First-principles data

With r2SCAN, we obtain for a (010)-oriented monoclinic SnGe₃Se₃Te surface in Cm, #8 (10.1 Å thin film) an E_vac − E_VBM of 4.97 eV.

Calculations on the Zr_{Ti} defect in a sheet of TiCl₂ (substituted fraction x = 1/12) with LDA yield an E_vac − E_VBM of 4.48 eV.

With r2SCAN, we obtain for a (110)-oriented cubic K₂NaIrH₆ surface in Fm3̄m, #225 (11.3 Å thin film) an E_vac − E_VBM of 4.28 eV.

With PBEsol, we obtain for a (010)-oriented orthorhombic BaMgSi surface in Pnma, #62 (9.5 Å thin film) an E_vac − E_VBM of 2.98 eV.

Calculations on a (112̄0)-oriented trigonal ordered Ga₀.₇₅Al₀.₂₅As surface in P3m1, #156 (10.0 Å thin film) with PBE0@PBE yield an E_vac − E_VBM of 5.91 eV.

With HSE06+D3(BJ), we obtain for a nanosheet of hexagonal ordered GaTe₀.₅S₀.₅ in P6₃mc, #186 (1L nanosheet) (remark: doubtful) an E_vac − E_VBM of 5.27 eV.

Calculations on a nanosheet of monoclinic Ca₂HgBr₆ in C2/m, #12 (1L nanosheet) with r2SCAN+D3(BJ)-ATM yield an E_vac − E_VBM of 7.49 eV.

With LDA, we obtain for a (001)-oriented cubic RhAsTe surface in P2₁3, #198 (6.2 Å thin film) an E_vac − E_VBM of 5.06 eV.

With r2SCAN+SOC, we obtain for a (101̄0)-oriented trigonal ordered Sn₀.₂₅Si₀.₂₅Ge₀.₅ surface in P3̄m1, #164 (film thickness: 7.1 Å, termination: H) an E_vac − E_VBM of 4.59 eV.

With LDA, we obtain for a nanosheet of Ga₂Te₅ an E_vac − E_VBM of 5.18 eV.

Calculations on the (0001) surface of In2Te3 in R-3c (10.0 Å film) with r2SCAN yield an E_vac − E_VBM of 5.72 eV.

With HSEsol, we obtain for a sheet of MgSn3O4 in I4mm (1 layer) (remark: doubtful) an E_vac − E_VBM of 3.90 eV.

With HSE06, we obtain for a (100)-oriented orthorhombic LiFeO₃ surface in Pnna, #52 (4.8 Å thin film) (remark: not the ground state) an E_vac − E_VBM of 7.71 eV.

With MS2, we obtain for a (110)-oriented tetragonal CsBr₂ surface in I4/mmm, #139 (13.8 Å thin film) an E_vac − E_VBM of 5.79 eV.

Calculations on the (001) surface of YAgSe2 in P212121 (20.4 Å film) with HSE03 yield an E_vac − E_VBM of 6.28 eV.

With LDA, we obtain for a (100)-oriented monoclinic OsSbTe surface in P2₁/c, #14 (12.1 Å thin film) an E_vac − E_VBM of 4.95 eV.

Calculations on a (100)-oriented tetragonal NaLiTe surface in P4/nmm, #129 (11.2 Å thin film) with r2SCAN+rVV10 yield an E_vac − E_VBM of 4.81 eV.

With r2SCAN, we obtain for a (100)-oriented tetragonal BaCuSF surface in P4/nmm, #129 (12.1 Å thin film) an E_vac − E_VBM of 3.43 eV.

With PBEsol+D3(BJ), we obtain for the neutral Te_{S} defect (site 1 of 2) in a sheet of In₄S₂Se₃Te (supercell size: 20 atoms) (remark: doubtful) an E_vac − E_VBM of 5.60 eV.

With HSE12, we obtain for a (110)-oriented monoclinic InGa₂AlSe₆ surface in C2/c, #15 (8.4 Å thin film) an E_vac − E_VBM of 6.56 eV.

With HSEsol+SOC, we obtain for a (010)-oriented monoclinic LaNbO₄ surface in P2/c, #13 (11.3 Å thin film) an E_vac − E_VBM of 7.86 eV.

With AM05, we obtain for a (100)-oriented orthorhombic BiF₃ surface in Pnma, #62 (13.0 Å thin film) an E_vac − E_VBM of 7.22 eV.

Calculations on a nanosheet of orthorhombic VSe₂ in Cmce, #64 (2-layer) with r2SCAN+D3(BJ) yield an E_vac − E_VBM of 5.60 eV.

With r2SCAN+D3(BJ), we obtain for a (110)-oriented orthorhombic CsKAgSb surface in Ama2, #40 (12.8 Å thin film) an E_vac − E_VBM of 2.71 eV.

With r2SCAN, we obtain for a (001) film of Sr5Sn2 (about 8 Å thick) an E_vac − E_VBM of 2.91 eV.

With LDA, we obtain for the (010) surface of PbCd3S4 in Cm (8.4 Å film) an E_vac − E_VBM of 5.39 eV.

With HSE12s, we obtain for a (112̄0)-oriented rhombohedral PbHfO₃ surface in R3̄, #148 (8.5 Å thin film) an E_vac − E_VBM of 6.92 eV.

With HSE06, we obtain for the (11-20) surface of KCrS2 in P-3m1 (7.2 Å film) an E_vac − E_VBM of 4.25 eV.

Calculations on a nanosheet of WSTe with HISS yield an E_vac − E_VBM of 5.46 eV.

With PBEsol, we obtain for a (100)-oriented tetragonal SnHg₃S₄ surface in I4̄2m, #121 (6.0 Å thin film) an E_vac − E_VBM of 5.80 eV.

Calculations on a nanosheet of trigonal PtSSe in P3̄m1, #164 (4-layer) with r2SCAN+D3(BJ) yield an E_vac − E_VBM of 4.57 eV.

With r2SCAN+D3(BJ), we obtain for a nanosheet of rhombohedral UO₂F₂ in R3̄m, #166 (1L nanosheet) an E_vac − E_VBM of 9.22 eV.